Computed values

| Crystal | Theory | Remark | Result |
|---|---|---|---|
| amorphous CoFeP (atomic ratio Co:Fe:P = 78:6:16) | DFT (r2SCAN) | a learned potential made the glass | specific heat capacity in the harmonic approximation at 500 K 0.443 kJ/(kg K); specific heat capacity in the harmonic approximation at 600 K 0.448 kJ/(kg K) |
| amorphous AsSeS (atomic ratio As:Se:S = 26:43:31) | r2SCAN+rVV10 | a learned potential made the glass | specific heat capacity in the harmonic approximation at 500 K 0.383 kJ/(kg K); specific heat capacity in the harmonic approximation at 600 K 0.386 kJ/(kg K) |
| amorphous SnGeSe (atomic ratio Sn:Ge:Se = 5:19:76) | r2SCAN+rVV10 | a learned potential made the glass | specific heat capacity in the harmonic approximation at 100 K 0.215 kJ/(kg K); specific heat capacity in the harmonic approximation at 150 K 0.257 kJ/(kg K); specific heat capacity in the harmonic approximation at 200 K 0.278 kJ/(kg K); specific heat capacity in the harmonic approximation at 250 K 0.289 kJ/(kg K); specific heat capacity in the harmonic approximation at room temperature 0.296 kJ/(kg K); specific heat capacity in the harmonic approximation at 400 K 0.303 kJ/(kg K) |
| amorphous SiB3C16 (ρ = 2.995 g/cm³) | r2SCAN+rVV10 | a learned potential made the glass | specific heat capacity in the harmonic approximation at 500 K 1.26 kJ/(kg K); specific heat capacity in the harmonic approximation at 600 K 1.42 kJ/(kg K) |
| amorphous In62Zn25Si13 oxide | r2SCAN+rVV10 | a learned potential made the glass | specific heat capacity in the harmonic approximation at 500 K 0.476 kJ/(kg K); specific heat capacity in the harmonic approximation at 600 K 0.492 kJ/(kg K) |
| amorphous SiN0.852 (ρ = 2.725 g/cm³) | r2SCAN+rVV10 | a learned potential made the glass | specific heat capacity in the harmonic approximation at 500 K 0.934 kJ/(kg K); specific heat capacity in the harmonic approximation at 600 K 0.991 kJ/(kg K) |
| amorphous GeSbTe (atomic ratio Ge:Sb:Te = 25:38:37) | r2SCAN+rVV10 | a learned potential made the glass | specific heat capacity in the harmonic approximation at 500 K 0.221 kJ/(kg K); specific heat capacity in the harmonic approximation at 600 K 0.222 kJ/(kg K) |
| amorphous Si29.4Na5.5Zn1.8O63.3 | r2SCAN+rVV10 | a learned potential made the glass | specific heat capacity in the harmonic approximation at 100 K 0.292 kJ/(kg K); specific heat capacity in the harmonic approximation at 150 K 0.439 kJ/(kg K); specific heat capacity in the harmonic approximation at 200 K 0.560 kJ/(kg K); specific heat capacity in the harmonic approximation at 250 K 0.659 kJ/(kg K); specific heat capacity in the harmonic approximation at room temperature 0.743 kJ/(kg K); specific heat capacity in the harmonic approximation at 400 K 0.869 kJ/(kg K) |
| amorphous GeSeS (atomic ratio Ge:Se:S = 10:76:14) | r2SCAN+rVV10 | a learned potential made the glass | specific heat capacity in the harmonic approximation at 500 K 0.340 kJ/(kg K); specific heat capacity in the harmonic approximation at 600 K 0.342 kJ/(kg K) |
| amorphous Si38.3Sr2.4O19.5N39.7 | r2SCAN+rVV10 | a learned potential made the glass | specific heat capacity in the harmonic approximation at 100 K 0.188 kJ/(kg K); specific heat capacity in the harmonic approximation at 150 K 0.329 kJ/(kg K); specific heat capacity in the harmonic approximation at 200 K 0.457 kJ/(kg K); specific heat capacity in the harmonic approximation at 250 K 0.569 kJ/(kg K); specific heat capacity in the harmonic approximation at room temperature 0.663 kJ/(kg K); specific heat capacity in the harmonic approximation at 400 K 0.806 kJ/(kg K) |
| amorphous Si33.7La4.1Al2.8O22.6N36.8 | r2SCAN+rVV10 | a learned potential made the glass | specific heat capacity in the harmonic approximation at 500 K 0.801 kJ/(kg K); specific heat capacity in the harmonic approximation at 600 K 0.854 kJ/(kg K) |
| amorphous Sb32As21Te47 | r2SCAN+rVV10 | a learned potential made the glass | specific heat capacity in the harmonic approximation at 500 K 0.215 kJ/(kg K); specific heat capacity in the harmonic approximation at 600 K 0.216 kJ/(kg K) |
| amorphous GaGeSe (atomic ratio Ga:Ge:Se = 15:30:55) | r2SCAN+rVV10 | a learned potential made the glass | specific heat capacity in the harmonic approximation at 100 K 0.227 kJ/(kg K); specific heat capacity in the harmonic approximation at 150 K 0.273 kJ/(kg K); specific heat capacity in the harmonic approximation at 200 K 0.295 kJ/(kg K); specific heat capacity in the harmonic approximation at 250 K 0.306 kJ/(kg K); specific heat capacity in the harmonic approximation at room temperature 0.313 kJ/(kg K); specific heat capacity in the harmonic approximation at 400 K 0.320 kJ/(kg K) |
| amorphous FeCoB (atomic ratio Fe:Co:B = 58:18:24) | DFT (r2SCAN) | a learned potential made the glass | specific heat capacity in the harmonic approximation at 500 K 0.512 kJ/(kg K); specific heat capacity in the harmonic approximation at 600 K 0.522 kJ/(kg K) |
| amorphous GeSbTe (atomic ratio Ge:Sb:Te = 15:13:72) | r2SCAN+rVV10 | a learned potential made the glass | specific heat capacity in the harmonic approximation at 100 K 0.174 kJ/(kg K); specific heat capacity in the harmonic approximation at 150 K 0.192 kJ/(kg K); specific heat capacity in the harmonic approximation at 200 K 0.199 kJ/(kg K); specific heat capacity in the harmonic approximation at 250 K 0.203 kJ/(kg K); specific heat capacity in the harmonic approximation at room temperature 0.205 kJ/(kg K); specific heat capacity in the harmonic approximation at 400 K 0.207 kJ/(kg K) |
| amorphous Ge19Se49S32 | r2SCAN+rVV10 | a learned potential made the glass | specific heat capacity in the harmonic approximation at 100 K 0.243 kJ/(kg K); specific heat capacity in the harmonic approximation at 150 K 0.300 kJ/(kg K); specific heat capacity in the harmonic approximation at 200 K 0.333 kJ/(kg K); specific heat capacity in the harmonic approximation at 250 K 0.353 kJ/(kg K); specific heat capacity in the harmonic approximation at room temperature 0.365 kJ/(kg K); specific heat capacity in the harmonic approximation at 400 K 0.378 kJ/(kg K) |
| amorphous Bi12Ti2.5Te20.8O64.7 | r2SCAN+rVV10 | a learned potential made the glass | specific heat capacity in the harmonic approximation at 100 K 0.165 kJ/(kg K); specific heat capacity in the harmonic approximation at 150 K 0.222 kJ/(kg K); specific heat capacity in the harmonic approximation at 200 K 0.263 kJ/(kg K); specific heat capacity in the harmonic approximation at 250 K 0.293 kJ/(kg K); specific heat capacity in the harmonic approximation at room temperature 0.316 kJ/(kg K); specific heat capacity in the harmonic approximation at 400 K 0.344 kJ/(kg K) |
| amorphous CuNiZrB (atomic ratio Cu:Ni:Zr:B = 43:16:11:30) | DFT (r2SCAN) | a learned potential made the glass | specific heat capacity in the harmonic approximation at 500 K 0.464 kJ/(kg K); specific heat capacity in the harmonic approximation at 600 K 0.474 kJ/(kg K) |
| amorphous Zr28.4Ba9.5O54.1N8.1 | r2SCAN+rVV10 | a learned potential made the glass | specific heat capacity in the harmonic approximation at 500 K 0.465 kJ/(kg K); specific heat capacity in the harmonic approximation at 600 K 0.479 kJ/(kg K) |
| amorphous Al30.1Hf6.7Sr2.3O60.9 | r2SCAN+rVV10 | a learned potential made the glass | specific heat capacity in the harmonic approximation at 100 K 0.172 kJ/(kg K); specific heat capacity in the harmonic approximation at 150 K 0.286 kJ/(kg K); specific heat capacity in the harmonic approximation at 200 K 0.385 kJ/(kg K); specific heat capacity in the harmonic approximation at 250 K 0.465 kJ/(kg K); specific heat capacity in the harmonic approximation at room temperature 0.528 kJ/(kg K); specific heat capacity in the harmonic approximation at 400 K 0.613 kJ/(kg K) |
| amorphous Sb30Te70 | r2SCAN+rVV10 | a learned potential made the glass | specific heat capacity in the harmonic approximation at 500 K 0.197 kJ/(kg K); specific heat capacity in the harmonic approximation at 600 K 0.197 kJ/(kg K) |
| amorphous Si46Te54 | r2SCAN+rVV10 | a learned potential made the glass | specific heat capacity in the harmonic approximation at 500 K 0.293 kJ/(kg K); specific heat capacity in the harmonic approximation at 600 K 0.296 kJ/(kg K) |
| amorphous TiWCoMo (atomic ratio Ti:W:Co:Mo = 61:18:15:6) | DFT (r2SCAN) | a learned potential made the glass; some cells are partly ordered | specific heat capacity in the harmonic approximation at 100 K 0.196 kJ/(kg K); specific heat capacity in the harmonic approximation at 150 K 0.252 kJ/(kg K); specific heat capacity in the harmonic approximation at 200 K 0.279 kJ/(kg K); specific heat capacity in the harmonic approximation at 250 K 0.293 kJ/(kg K); specific heat capacity in the harmonic approximation at room temperature 0.302 kJ/(kg K); specific heat capacity in the harmonic approximation at 400 K 0.311 kJ/(kg K) |
| amorphous La60Zr40 oxynitride with 10% N | r2SCAN+rVV10 | a learned potential made the glass | specific heat capacity in the harmonic approximation at 500 K 0.415 kJ/(kg K); specific heat capacity in the harmonic approximation at 600 K 0.425 kJ/(kg K) |
| amorphous Sn65In28Ga7 oxide | r2SCAN+rVV10 | a learned potential made the glass | specific heat capacity in the harmonic approximation at 100 K 0.159 kJ/(kg K); specific heat capacity in the harmonic approximation at 150 K 0.236 kJ/(kg K); specific heat capacity in the harmonic approximation at 200 K 0.296 kJ/(kg K); specific heat capacity in the harmonic approximation at 250 K 0.341 kJ/(kg K); specific heat capacity in the harmonic approximation at room temperature 0.374 kJ/(kg K); specific heat capacity in the harmonic approximation at 400 K 0.416 kJ/(kg K) |
| amorphous B7N3 (ρ = 3.190 g/cm³) | r2SCAN+rVV10 | a learned potential made the glass; the glass is under strong stress | specific heat capacity in the harmonic approximation at 100 K 0.0828 kJ/(kg K); specific heat capacity in the harmonic approximation at 150 K 0.232 kJ/(kg K); specific heat capacity in the harmonic approximation at 200 K 0.425 kJ/(kg K); specific heat capacity in the harmonic approximation at 250 K 0.630 kJ/(kg K); specific heat capacity in the harmonic approximation at room temperature 0.826 kJ/(kg K); specific heat capacity in the harmonic approximation at 400 K 1.16 kJ/(kg K) |
| amorphous GeSeS (atomic ratio Ge:Se:S = 28:53:19) | r2SCAN+rVV10 | a learned potential made the glass | specific heat capacity in the harmonic approximation at 500 K 0.355 kJ/(kg K); specific heat capacity in the harmonic approximation at 600 K 0.358 kJ/(kg K) |
| amorphous TiCuB (atomic ratio Ti:Cu:B = 57:33:10) | DFT (r2SCAN) | a learned potential made the glass | specific heat capacity in the harmonic approximation at 100 K 0.267 kJ/(kg K); specific heat capacity in the harmonic approximation at 150 K 0.359 kJ/(kg K); specific heat capacity in the harmonic approximation at 200 K 0.408 kJ/(kg K); specific heat capacity in the harmonic approximation at 250 K 0.437 kJ/(kg K); specific heat capacity in the harmonic approximation at room temperature 0.455 kJ/(kg K); specific heat capacity in the harmonic approximation at 400 K 0.475 kJ/(kg K) |
| amorphous SbTeSe (atomic ratio Sb:Te:Se = 32:50:18) | r2SCAN+rVV10 | a learned potential made the glass | specific heat capacity in the harmonic approximation at 500 K 0.211 kJ/(kg K); specific heat capacity in the harmonic approximation at 600 K 0.212 kJ/(kg K) |
| amorphous CoBC (atomic ratio Co:B:C = 67:28:5) | DFT (r2SCAN) | a learned potential made the glass | specific heat capacity in the harmonic approximation at 500 K 0.535 kJ/(kg K); specific heat capacity in the harmonic approximation at 600 K 0.548 kJ/(kg K) |
| amorphous GaGeAsSe (atomic ratio Ga:Ge:As:Se = 12:46:11:31) | r2SCAN+rVV10 | a learned potential made the glass | specific heat capacity in the harmonic approximation at 100 K 0.222 kJ/(kg K); specific heat capacity in the harmonic approximation at 150 K 0.272 kJ/(kg K); specific heat capacity in the harmonic approximation at 200 K 0.296 kJ/(kg K); specific heat capacity in the harmonic approximation at 250 K 0.309 kJ/(kg K); specific heat capacity in the harmonic approximation at room temperature 0.316 kJ/(kg K); specific heat capacity in the harmonic approximation at 400 K 0.324 kJ/(kg K) |
| amorphous CoZrMo (atomic ratio Co:Zr:Mo = 74:19:7) | DFT (r2SCAN) | a learned potential made the glass | specific heat capacity in the harmonic approximation at 500 K 0.360 kJ/(kg K); specific heat capacity in the harmonic approximation at 600 K 0.362 kJ/(kg K) |